DFT (r2SCAN) run on In3Ga2As3Sb2 in I-4m2, -1.6% uniaxial strain along [100] finished: unit-cell parameter c = 30.89 Å, ρ = 5.558 g cm⁻³, nearest-neighbor distance averaged over all atoms = 2.605 Å, minimum first-shell distance around Ga = 2.525 Å, d_max from Ga to its first coordination shell = 2.641 Å
DFT (r2SCAN) run on Nb3Pt2 in P63/mmc finished: electronic DOS in a window of about ±0.2 eV centered on the Fermi energy = 0.839 states/eV per atom
HSE06+D3(BJ) run on H1 S2 Ta1 in R3m finished: atomic volume = 14.1 Å3/atom
hybrid DFT (HSE06) run on Al3N2As in Cmc21 finished: electron effective mass = 0.34 m0